W12IrAl7O48 (P1, no. 1) by DFT-r2SCAN => shear modulus 36 GPa, Young modulus 87 GPa